We ran r2SCAN meta-GGA on Hg on the B site in cubic BN (1-in-27 replacement) and found that its substitution energy E_sub is 15.26 eV.
When Lu on the Ag site in L1₂-ordered Pt3Ag (1-in-8 replacement) is calculated with HSE06 hybrid DFT (remark: doubtful: it includes the strain energy of another functional's geometry), the substitution energy E_sub is -4.52 eV.
We ran HSE06 hybrid DFT on Cl substituting for Br in KHBr2 (I4/mcm) (1 in 16) and found that its substitution energy E_sub is -0.42 eV.
When Zn on the Cu site (4-fold site) in Ba2Cu3O5 (barium copper oxide) (C2/m, #12) (1-in-15 replacement) is calculated with HSE06 hybrid DFT (remark: doubtful: the run may have ended in a false, metastable or unconverged electronic or spin state), the substitution energy E_sub is -1.44 eV.
We ran BEEF-vdW on C on the P site (site 1 of 2) in Y5P4Sb (R-3m, #166) (1-in-12 replacement) (remark: doubtful: it includes the strain energy of another functional's geometry) and found that its substitution energy E_sub is 3.20 eV.
We ran optB88-vdW on Bi on the Al site (site 4 of 7) in Mo-Al compound MoAl4 (Cm, #8) (1-in-24 replacement) (remark: doubtful: it includes the strain energy of another functional's geometry) and found that its substitution energy E_sub is 1.60 eV.
We ran AM05 on Cd substituting for Al (site 4 of 4) in GaAl7As8 (Amm2) (1 in 21) (remark: doubtful: it includes the strain energy of another functional's geometry) and found that its substitution energy E_sub is 1.44 eV.
When O substituting for N (next to 4 Ga) in In3Ga2N5 (I-4m2) (1 in 25) is calculated with DFT (PBEsol), the substitution energy E_sub is -2.07 eV.
We ran optB88-vdW on Au on the Hg site (next to 1 Se and 3 Te) in Cd4Hg2Se3Te3 (P3m1, #156) (1-in-6 replacement) (remark: doubtful: it includes the strain energy of another functional's geometry) and found that its substitution energy E_sub is 1.27 eV.
We ran HSE06 hybrid DFT on Fe on the Ru site (next to 7 Ru and 6 Si) in Ru5Si3 (ruthenium silicide) (Pbam, #55) (1-in-20 replacement) and found that its substitution energy E_sub is 0.21 eV.
When Cu on the Cr site in Cr2GaC MAX phase (1-in-16 replacement) is calculated with r2SCAN meta-GGA (remark: doubtful), the substitution energy E_sub is -0.86 eV.
We ran rev-vdW-DF2 on Cl on the C site (next to 4 Hf, 1 Nb and 1 Ta) in Hf2TaNbC4 (hafnium tantalum niobium carbide) (I4/mmm, #139) (1-in-16 replacement) (remark: doubtful: it includes the strain energy of another functional's geometry) and found that its substitution energy E_sub is 1.84 eV.
When Ru on the Fe site (next to 1 Co, 10 Fe and 3 Pd) in Fe-Co-Pd compound Fe6CoPd (R-3m, #166) (1-in-24 replacement) is calculated with DFT (PBEsol), the substitution energy E_sub is 0.82 eV.
When Cs on the Rb site in Rb2LiAlH6 (rubidium lithium aluminum hydride) (Fm-3m, #225) (1-in-8 replacement) is calculated with BLYP+D3 (remark: doubtful: it includes the strain energy of another functional's geometry), the substitution energy E_sub is 0.23 eV.
When Ta substituting for Nb (site 2 of 2) in Nb2Mo2S3Se5 (P3m1) (1 in 6) is calculated with r²SCAN+rVV10, the substitution energy E_sub is 0.11 eV.
We ran r²SCAN+D3(BJ) on Bi on the Hf site in HfAt4 (P-1, #2) (1-in-6 replacement) and found that its substitution energy E_sub is 2.98 eV.
When Ga on the Cd site (site 1 of 7) in Cd7HgSe7Te (P3m1, #156) (1-in-21 replacement) is calculated with HSE06 hybrid DFT (remark: doubtful: it includes the strain energy of another functional's geometry), the substitution energy E_sub is 1.01 eV.
We ran r²SCAN+D3(BJ) on Si substituting for As (site 2 of 3) in SrPt4As6 (C2/c) (1 in 24) and found that its substitution energy E_sub is 0.63 eV.
When Rh on the Co site in delafossite PdCoO2 (R-3m, #166) (1-in-7 replacement) is calculated with HSE06 hybrid DFT, the substitution energy E_sub is 1.45 eV.
We ran HSE06 hybrid DFT on In on the Si site in Si2GeSn (Fmm2, #42) (1-in-16 replacement) (remark: doubtful: it includes the strain energy of another functional's geometry) and found that its substitution energy E_sub is 0.64 eV.
We ran MS1 on Sb on the As site in ScZr2As (scandium zirconium arsenide) (Cmcm, #63) (1-in-6 replacement) (remark: doubtful: it includes the strain energy of another functional's geometry) and found that its substitution energy E_sub is 1.03 eV.
When Cd on the Sn site in α-SnS (1-in-16 replacement) is calculated with r2SCAN meta-GGA, the substitution energy E_sub is 0.11 eV.
We ran BEEF-vdW on In on the Ga site in Ni2GaGeO6 (R3, #146) (1-in-4 replacement) (remark: doubtful: it includes the strain energy of another functional's geometry) and found that its substitution energy E_sub is 0.90 eV.
We ran DFT (PBEsol) on Te substituting for Li in ferroelectric LiNbO3 (R3c) (1 in 8) and found that its substitution energy E_sub is 7.52 eV.